HSE06 on r²SCAN geometries predicts that an O atom (bonded to 1 In and 2 Ga; 2.67 Å from the defect) at an O vacancy holding two H (charge 0; as two H on metals; the missing O was bonded to 2 In, 1 Ga and 1 Zn; nearest metals Ga at 1.7 Å, Zn at 2.1 Å, In at 2.5 Å, In at 2.8 Å and Ga at 2.9 Å) in low-density a-InGaZnO4 model with ρ = 5.53 g·cm⁻³ (remark: such values missed their lab check; a learned potential made the glass) has a ¹⁷O quadrupolar coupling constant C_Q of 5.86 MHz.